GGA-PBEsol predicts that rutile TiO2 with 2 Sc for Ti and 1 O vacancy in 8 formula units (lowest arrangement found, (110) film clamped to the lattice of SnO2, space group Cm, the ideal rutile cell's axes a ≤ b) (remark: not checked against measurements; for one orientation of the dopants; the film keeps a shear from its dopants' order) has a lattice parameter a of 4.598 Å, a lattice parameter b of 4.661 Å and a c of 3.214 Å.
r²SCAN gives Li/Y co-doped rocksalt ZnO with 8.33% Li and 8.33% Y on the cation sites (stress-free, one quasi-random Zn40Li4Y4O48 cell) (remark: not checked against measurements) a lattice parameter a of 4.318 Å.